DFT results

Q: What does DFT (r2SCAN) give for Ag4CrF7 [P21, #4]?
A: The density is 6.11 g/cm³, the energy above competing phases is 18 meV/atom and the cohesive energy is 3.58 eV/atom.

Q: What does r2SCAN+rVV10 give for Ag2Cd3Al [P63/mmc]?
A: The density is 8.72 g/cm³, the energy above competing phases is 49 meV/atom, the cohesive energy is 2.36 eV/atom and the states at Fermi level is 0.24 per eV per atom.

Q: What does DFT (r2SCAN) give for NiCuGe2 [Pmma, #51]?
A: The density is 7.69 g/cm³, the energy above competing phases is 74 meV/atom, the cohesive energy is 4.13 eV/atom and the states at Fermi level is 0.44 per eV per atom.

Q: What does DFT (r2SCAN) give for BaPbAl4O2(BO3)4 [P21/m, #11]?
A: The density is 3.96 g/cm³ and the cohesive energy is 6.31 eV/atom.

Q: What does hybrid DFT (HSE06) give for Ga23Ge2As11P12 [P3m1, #156] (non-spin-polarized)?
A: The density is 4.70 g/cm³.

Q: What does DFT (r2SCAN) give for Sc2Zr10Ga4C7Br [P63/mmc, #194]?
A: The density is 6.12 g/cm³, the energy above competing phases is 27 meV/atom, the cohesive energy is 6.39 eV/atom and the states at Fermi level is 0.28 per eV per atom.

Task: estimate the r2SCAN+U result for Ni6Ga2O9 [P-31m].
Answer: density 6.50 g/cm³

Task: estimate the DFT (r2SCAN) result for Ni6Cd2TlSn2 [P-3m1].
Answer: density 9.42 g/cm³, energy above competing phases 48 meV/atom, cohesive energy 3.57 eV/atom and states at Fermi level 0.41 per eV per atom

Task: estimate the r2SCAN+rVV10 result for CsTi16Sb18 [Pmm2, #25] (non-spin-polarized).
Answer: density 5.97 g/cm³, cohesive energy 4.24 eV/atom and states at Fermi level 0.637 per eV per atom

Q: What does r2SCAN+rVV10 give for In3BiTe [P21/m]?
A: The density is 7.10 g/cm³, the energy above competing phases is 81 meV/atom, the cohesive energy is 2.71 eV/atom and the states at Fermi level is 0.02 per eV per atom.

Q: What does r2SCAN+rVV10 give for NbSe3Br [C2/m]?
A: The density is 5.07 g/cm³, the energy above competing phases is 40 meV/atom and the cohesive energy is 4.01 eV/atom.

Task: estimate the DFT (r2SCAN) result for W25Mo3GeAs [P4mm, #99].
Answer: density 17.60 g/cm³, energy above competing phases 30 meV/atom, cohesive energy 7.44 eV/atom and states at Fermi level 0.43 per eV per atom

Task: estimate the DFT (r2SCAN) result for KAlGeO4 [P21, #4].
Answer: density 3.18 g/cm³, energy above competing phases 19 meV/atom and cohesive energy 5.27 eV/atom

Task: estimate the DFT (r2SCAN) result for Li4Be4Sb3As [I-42m].
Answer: density 4.33 g/cm³, energy above competing phases 35 meV/atom and cohesive energy 3.04 eV/atom

Q: What does DFT (LDA) give for Hf5Sb3 [I4/mcm, #140]?
A: The density is 12.67 g/cm³, the energy above competing phases is -14 meV/atom and the states at Fermi level is 0.56 per eV per atom.

Q: What does r2SCAN+rVV10 give for InClF2 [P-1, #2]?
A: The density is 3.91 g/cm³, the energy above competing phases is 51 meV/atom and the cohesive energy is 3.76 eV/atom.

Task: estimate the r2SCAN0 result for Ba7Ca16CuBr48 [Cm, #8].
Answer: density 3.46 g/cm³ and energy above competing phases 39 meV/atom

Task: estimate the DFT (r2SCAN) result for Nd7Pt3H [P63mc, #186] (non-spin-polarized).
Answer: density 9.24 g/cm³ and states at Fermi level 0.876 per eV per atom

Q: What does DFT (r2SCAN) give for Ta2AlC [P-3m1, #164]?
A: The density is 11.46 g/cm³, the energy above competing phases is 114 meV/atom, the cohesive energy is 7.26 eV/atom and the states at Fermi level is 0.31 per eV per atom.
As measured, Ta2AlC (P63/mmc) has a density of 11.46 g/cm³.

Q: What does r2SCAN+U give for NiO(OH)2 [P212121, #19]?
A: The density is 3.66 g/cm³ and the energy above competing phases is 127 meV/atom.

Q: What does r2SCAN+rVV10 give for Ca2AuN [Cmcm, #63]?
A: The density is 6.24 g/cm³, the energy above competing phases is -36 meV/atom, the cohesive energy is 4.19 eV/atom and the states at Fermi level is 0.08 per eV per atom.

Task: estimate the DFT (r2SCAN) result for Na2CuSbS4 [I-4].
Answer: density 3.08 g/cm³, energy above competing phases 34 meV/atom and cohesive energy 3.26 eV/atom

Q: What does r2SCAN+rVV10 give for SrHfZn3 [R-3m, #166]?
A: The density is 6.73 g/cm³, the energy above competing phases is 4 meV/atom, the cohesive energy is 3.00 eV/atom and the states at Fermi level is 0.51 per eV per atom.

Q: What does DFT (r2SCAN) give for Hf3Be5Si [P-6m2]?
A: The density is 8.43 g/cm³, the energy above competing phases is 45 meV/atom, the cohesive energy is 5.13 eV/atom and the states at Fermi level is 0.28 per eV per atom.

Q: What does DFT (r2SCAN) give for AlSiAsO6 [P42nm, #102]?
A: The density is 4.90 g/cm³ and the cohesive energy is 5.53 eV/atom.

Task: estimate the DFT (r2SCAN) result for LiCuSnS3 [Cc].
Answer: density 3.77 g/cm³, energy above competing phases 17 meV/atom and cohesive energy 3.66 eV/atom

Q: What does r2SCAN+rVV10 give for Cs2Ba4Ag2Au21 [C2/m, #12]?
A: The density is 12.39 g/cm³, the energy above competing phases is 49 meV/atom, the cohesive energy is 3.72 eV/atom and the states at Fermi level is 0.43 per eV per atom.

Task: estimate the DFT (r2SCAN) result for cubic Laves phase HfW2.
Answer: density 16.62 g/cm³ and energy above competing phases -166 meV/atom
As measured, it has a density of 17.03 g/cm³ (Cu2Mg type).

Task: estimate the DFT (r2SCAN) result for Ca2C3 [C2/m, #12].
Answer: density 2.65 g/cm³, energy above competing phases -147 meV/atom and cohesive energy 5.68 eV/atom

Task: estimate the DFT (r2SCAN) result for GaNb7O12 [R3, #146].
Answer: density 5.68 g/cm³, energy above competing phases 35 meV/atom and cohesive energy 6.62 eV/atom

Task: estimate the r2SCAN+rVV10 result for Y2ZnSe4 [P63mc, #186].
Answer: density 4.96 g/cm³, energy above competing phases 38 meV/atom and cohesive energy 4.79 eV/atom

Task: estimate the DFT (r2SCAN) result for LuZr19Sb12N3Br [P312].
Answer: density 7.78 g/cm³, cohesive energy 5.41 eV/atom and states at Fermi level 0.43 per eV per atom